Simulation summary

- Mg8Ga2SnPb (I4/mmm, no. 139): PBEsol E_f -0.1 eV atom⁻¹
- PbMn2O6 (P-31m): HSE06 (remark: not the ground state; doubtful: it includes the strain energy of another functional's geometry) E_f -1.3 eV atom⁻¹
- Ag4Ga4Se3S5 (P1, no. 1): HSE06 E_f -0.6 eV atom⁻¹
- NbCu2 (P6/mmm, no. 191): HSE06 (remark: doubtful: it includes the strain energy of another functional's geometry) E_f 0.0 eV atom⁻¹
- In3Ga5Al2P6As4 (C2): SG4 E_f -0.3 eV atom⁻¹
- LaY3Ni14 (R3m, no. 160): MACE-MPA-0 (machine-learned potential) E_f -0.3 eV atom⁻¹
- Tl4ZrSe4 (C2/m, no. 12): LDA (remark: doubtful: it includes the strain energy of another functional's geometry) E_f -0.7 eV atom⁻¹
- NbW2Mo2S10 (Cm), sheet, 1 layer: r2SCAN (remark: doubtful: it includes the strain energy of another functional's geometry) E_f -1.0 eV atom⁻¹
- Ta3TiV6W2 (R3m, no. 160): PBEsol E_f -0.1 eV atom⁻¹
- ordered Ge0.8Si0.2 (I41/amd, no. 141): MACE-MPA-0 (machine-learned potential) E_f 0.0 eV atom⁻¹
- Pb5HgSe6 (C2/m, no. 12): PET-MAD-S 1.6 (machine-learned potential) E_f -0.6 eV atom⁻¹
- B2TeSeS2 (P-1): PET-MAD-S 1.6+D3(BJ) (machine-learned potential) E_f -0.2 eV atom⁻¹
- Ba2Zn2Al (C2/m): HSE06 (remark: doubtful: it includes the strain energy of another functional's geometry) E_f -0.2 eV atom⁻¹
- Hf6Fe2CoN6 (Fmmm): PET-OMat-S (machine-learned potential) E_f -1.4 eV atom⁻¹
- Nb2Co2In (P4/mbm): r2SCAN+rVV10 E_f -0.1 eV atom⁻¹
- Nb5Al (Cmmm, no. 65): BEEF-vdW (remark: doubtful: it includes the strain energy of another functional's geometry) E_f -0.1 eV atom⁻¹